Simulation summary

At the PET-OMAD-S (machine-learned potential) level, SrCuO2 (space group #63) (biaxial ε_∥ = -1.5%, (001) plane) shows an E_strained − E_unstrained of 3.837 meV atom⁻¹ and an average in-plane normal stress (+ tensile, − compressive) of -3.051 GPa.
At the LDA level, Pb5S2Se3 (space group R-3m) (+0.5% uniaxial strain along [11-20]) shows an E_strained − E_unstrained of 0.136 meV atom⁻¹ and a σ_uniaxial (tensile > 0) of 0.336 GPa.
According to PBE, ScTe2Sb3Se (space group R3m) (-3% biaxial strain in the (10-10) plane) has an E_strained − E_unstrained of 10.90 meV atom⁻¹ and an average in-plane normal stress (+ tensile, − compressive) of -1.930 GPa.
At the GFN1-xTB (tight binding) level, ordered Sn0.2Si0.8C (space group #156) (biaxial ε_∥ = -0.8%, (0001) plane) shows an E_strained − E_unstrained of 2.340 meV atom⁻¹ and an average in-plane normal stress (+ tensile, − compressive) of -4.080 GPa.
At the LDA level, MoO3 (space group #33) ([001], [010] shear strain component = +2.25%) shows an E_strained − E_unstrained of 1.269 meV atom⁻¹ and a shear stress component of 1.346 GPa.
At the SevenNet-l3i5 (machine-learned potential) level, Ga2Al2GeO8 (space group #8) (biaxial ε_∥ = +1.6%, (001) plane) shows an E_strained − E_unstrained of 5.589 meV atom⁻¹ and an average in-plane normal stress (+ tensile, − compressive) of 5.147 GPa.
At the rigid-ion Morse (force field) level, BaSrTi2O6 (space group Cm) (-0.8% biaxial strain in the (010) plane) (remark: doubtful) shows an E_strained − E_unstrained of 1.754 meV atom⁻¹ and an average in-plane normal stress (+ tensile, − compressive) of -2.852 GPa.
According to PET-OMAD-S (machine-learned potential), InAl2As2Sb (space group Imm2) (-0.8% uniaxial strain along [010]) has an E_strained − E_unstrained of 0.435 meV atom⁻¹ and a σ_uniaxial (tensile > 0) of -0.640 GPa.
According to PET-OMat-S (machine-learned potential), Ni3Cd3Te4 (space group Pm) (-2.4% biaxial strain in the (010) plane) has an E_strained − E_unstrained of 5.465 meV atom⁻¹ and an average in-plane normal stress (+ tensile, − compressive) of -1.564 GPa.
At the SevenNet-l3i5 (machine-learned potential) level, CoAg (space group #156) (biaxial ε_∥ = -1%, (0001) plane) shows an E_strained − E_unstrained of 2.472 meV atom⁻¹ and an average in-plane normal stress (+ tensile, − compressive) of -2.817 GPa.
At the r2SCAN level, In2BAlN4 (space group #82) (biaxial ε_∥ = +2%, (001) plane) shows an E_strained − E_unstrained of 6.715 meV atom⁻¹ and an average in-plane normal stress (+ tensile, − compressive) of 4.688 GPa.
According to PET-MAD-S 1.6 (machine-learned potential), Ti2ZrMoC4 (space group #12) (biaxial ε_∥ = -1.5%, (001) plane) has an E_strained − E_unstrained of 8.412 meV atom⁻¹ and an average in-plane normal stress (+ tensile, − compressive) of -8.446 GPa.
At the SevenNet-0 (machine-learned potential) level, FeNiHf2O6 (space group #146) (biaxial ε_∥ = +4.5%, (0001) plane) shows an E_strained − E_unstrained of 37.80 meV atom⁻¹ and an average in-plane normal stress (+ tensile, − compressive) of 11.63 GPa.
At the PBE level, CsTlF3 (space group #225) (biaxial ε_∥ = -1.6%, (110) plane) shows an E_strained − E_unstrained of 1.702 meV atom⁻¹ and an average in-plane normal stress (+ tensile, − compressive) of -0.723 GPa.
At the PET-OMAD-S+D3(BJ) (machine-learned potential) level, ordered Zn0.5Cd0.5S0.5Se0.5 (space group #6) (+1% strain applied along the [010] axis) shows an E_strained − E_unstrained of 0.425 meV atom⁻¹ and a σ_uniaxial (tensile > 0) of 0.608 GPa.
At the SevenNet-l3i5 (machine-learned potential) level, CuO2 (space group #227) (biaxial ε_∥ = +1%, (001) plane) shows an E_strained − E_unstrained of 0.354 meV atom⁻¹ and an average in-plane normal stress (+ tensile, − compressive) of 0.504 GPa.
At the MACE-MPA-0 (machine-learned potential) level, LiZr2NiIn (space group Cmmm) (+1% biaxial strain in the (001) plane, other dimensions held) shows an E_strained − E_unstrained of 1.424 meV atom⁻¹ and an average in-plane normal stress (+ tensile, − compressive) of 1.187 GPa.
According to PBE, ordered Mg0.5Cd0.5F2 (space group #65) (biaxial ε_∥ = +1%, (001) plane) has an E_strained − E_unstrained of 1.228 meV atom⁻¹ and an average in-plane normal stress (+ tensile, − compressive) of 1.387 GPa.
According to GFN1-xTB (tight binding), ordered AlP0.2As0.8 (space group #160) (+3% biaxial (0001) strain at constant perpendicular cell length) has an E_strained − E_unstrained of 17.87 meV atom⁻¹ and an average in-plane normal stress (+ tensile, − compressive) of 4.077 GPa.
According to MACE-MPA-0+D3(BJ) (machine-learned potential), trigonal Se (space group #152) (+1% strain applied along the [11-20] axis) has an E_strained − E_unstrained of 0.112 meV atom⁻¹ and a σ_uniaxial (tensile > 0) of 0.130 GPa.
At the MACE-MPA-0 (machine-learned potential) level, InGa2Sb2As (space group #156) (biaxial ε_∥ = +1%, (11-20) plane) shows an E_strained − E_unstrained of 1.703 meV atom⁻¹ and an average in-plane normal stress (+ tensile, − compressive) of 0.903 GPa.
According to PET-OMAD-S (machine-learned potential), ordered Hg0.5Cd0.5S0.5Te0.5 (space group #156) (+1.5% strain applied along the [11-20] axis) has an E_strained − E_unstrained of 0.686 meV atom⁻¹ and a σ_uniaxial (tensile > 0) of 0.518 GPa.
At the PET-OMat-S (machine-learned potential) level, MnFeAl2 (space group #123) (-1.5% [100] uniaxial strain, lateral dimensions fixed) shows an E_strained − E_unstrained of 2.274 meV atom⁻¹ and a σ_uniaxial (tensile > 0) of -3.965 GPa.
According to PBEsol+D3, ordered Cd0.5Hg0.5Te (space group #156) (-1% strain applied along the [11-20] axis) has an E_strained − E_unstrained of 0.397 meV atom⁻¹ and a σ_uniaxial (tensile > 0) of -0.385 GPa.